Calculated properties

With LDA, we obtain for a Hg atom occupying an Ag lattice site in stannite Ag$_2$ZnSnS$_4$ (substituted fraction x = 1/8) (remark: doubtful: it includes the strain energy of another functional's geometry) a substitution energy of 0.46 eV.

With HSE06, we obtain for Si substituting for O in rhombohedral BaTiO3 in R3m (1 in 21) a substitution energy of 9.93 eV.

With LDA, we obtain for an I atom occupying a Te lattice site (site 1 of 3) in Zr$_5$Te$_6$ in #164 (substituted fraction x = 1/18) (remark: doubtful: it includes the strain energy of another functional's geometry) a substitution energy of 0.34 eV.

With r2SCAN+D3(BJ)-ATM, we obtain for an As atom occupying a S lattice site (site 2 of 3) in orthorhombic Cu$_2$CdGeS$_4$ (substituted fraction x = 1/16) a substitution energy of 1.69 eV.

With rVV10, we obtain for P substituting for Se (site 5 of 5) in HfPt2SSe5 in P3m1 (1 in 20) a substitution energy of 1.43 eV.

Calculations on a S atom occupying a Se lattice site in kesterite-type Cu$_2$ZnSnSe$_4$ (substituted fraction x = 1/20) with LDA (remark: doubtful: it includes the strain energy of another functional's geometry) yield a substitution energy of -0.37 eV.

Calculations on F substituting for O (2-fold site) in Al5N3O3 in Pmm2 (1 in 12) with SevenNet-l3i5 (machine-learned potential) yield a substitution energy of -0.17 eV.

With SevenNet-l3i5 (machine-learned potential), we obtain for a N atom occupying an O lattice site (next to 1 Si) in ordered Sn$_{0.25}$Ge$_{0.25}$Si$_{0.5}$O$_2$ in #81 (substituted fraction x = 1/16) a substitution energy of 4.90 eV.

Calculations on a N atom occupying a S lattice site in Zr$_2$AgS$_4$ in #227 (substituted fraction x = 1/32) with PET-OMAD-S (machine-learned potential) yield a substitution energy of 0.21 eV.

With PBEsol, we obtain for a Li atom occupying a Na lattice site in NaLa$_2$RuO$_6$ in #14 (substituted fraction x = 1/4) (remark: not the ground state) a substitution energy of -0.63 eV.

Calculations on a Ni atom occupying a N lattice site in pyrite-type PtN$_2$ (substituted fraction x = 1/16) with PBEsol yield a substitution energy of 4.13 eV.

Calculations on a Ge atom occupying a Ga lattice site (site 2 of 2) in ordered Ga$_{0.75}$Al$_{0.25}$P in #121 (substituted fraction x = 1/15) with PBEsol+D3 (remark: doubtful: it includes the strain energy of another functional's geometry) yield a substitution energy of 1.59 eV.

With SevenNet-l3i5 (machine-learned potential), we obtain for a Ga atom occupying a Fe lattice site in tetrataenite (NiFe) (substituted fraction x = 1/16) a substitution energy of -0.47 eV.

Calculations on an As atom occupying a Ge lattice site in Ti$_4$AlGeC$_2$ in #187 (substituted fraction x = 1/4) with PET-MAD-S 1.6 (machine-learned potential) yield a substitution energy of -0.44 eV.

With r2SCAN, we obtain for a Zn atom occupying a Ni lattice site in Ba$_3$CaNi in #166 (substituted fraction x = 1/7) a substitution energy of -0.20 eV.

With HSE06, we obtain for Zn substituting for Nb (5-fold site) in gamma-Nb4N3 in I4/mmm (1 in 20) a substitution energy of 2.32 eV.

With HSE06+D3(BJ), we obtain for a P atom occupying a Se lattice site in ordered W$_{0.5}$Mo$_{0.5}$S$_{1.5}$Se$_{0.5}$ in #164 (substituted fraction x = 1/6) (remark: doubtful: it includes the strain energy of another functional's geometry) a substitution energy of 1.46 eV.

Calculations on Au substituting for Si (6-fold site) in BaSi4O9 in P-6c2 (1 in 8) with r2SCAN+rVV10 yield a substitution energy of 10.54 eV.

Calculations on a Te atom occupying a Se lattice site in ordered PdSe$_{0.5}$S$_{1.5}$ in #4 (substituted fraction x = 1/4) with LDA (remark: doubtful: it includes the strain energy of another functional's geometry) yield a substitution energy of 0.24 eV.

With HSE06, we obtain for a Mn atom occupying a Cu lattice site in stannite Cu$_2$CdSiTe$_4$ (substituted fraction x = 1/8) (remark: doubtful: it includes the strain energy of another functional's geometry) a substitution energy of 0.47 eV.

With r2SCAN+rVV10, we obtain for a Pd atom occupying an Al lattice site in AlN in #216 (substituted fraction x = 1/27) a substitution energy of 7.24 eV.

Calculations on a Ge atom occupying an Al lattice site in AgCuAl$_2$S$_4$ in #121 (substituted fraction x = 1/8) with LDA (remark: doubtful: it includes the strain energy of another functional's geometry) yield a substitution energy of 2.70 eV.

With r2SCAN+D3(BJ), we obtain for a B atom occupying a Sn lattice site in scrutinyite-type SnO$_2$ (substituted fraction x = 1/8) a substitution energy of 2.89 eV.

With r2SCAN+rVV10, we obtain for a Bi atom occupying a Te lattice site (site 6 of 6) in Cd$_3$Hg$_2$ZnTe$_6$ in #1 (substituted fraction x = 1/18) a substitution energy of 1.98 eV.